DFT results

formula	space group	functional	remark	result
trigonal ScInN2	P3m1	HSE06	-	cell volume per atom 14.0 Å3/atom
BaSiN2O8	C2/m	mBJ	doubtful	direction-averaged hole mass m_h (harmonic mean) 1.944 m_e